Computed values

KCaP [F-43m] | r2SCAN | magnetization M 0.00 μB/atom